First-principles data

compound & system & method & remark & ¹⁷O quadrupole coupling constant (C_Q) [MHz] \\
\hline
a-InGaZnO₄ model prepared by cooling at 3 K/ps & O atom (bonded to 1 In, 1 Ga and 1 Zn; 3.62 Å from the defect) at interstitial H (charge +1; as a hydroxyl; nearest metals Zn at 2.3 Å, Zn at 2.4 Å, Zn at 2.5 Å, Ga at 2.6 Å and In at 2.9 Å) & LAK on r²SCAN geometries & such values missed their lab check; a learned potential made the glass; includes a lasting rearrangement of the glass & 2.70 \\
amorphous 3:2:1 indium-gallium-zinc oxide & O atom (bonded to 2 In and 1 Ga; 3.61 Å from the defect) at interstitial H (charge -1; as H on metal; nearest metals Zn at 1.8 Å, In at 1.8 Å, In at 2.7 Å, Zn at 3.3 Å and Zn at 3.3 Å) & HSE06 on r²SCAN geometries & such values missed their lab check; a learned potential made the glass; usually not the lowest form at this charge & 5.60 \\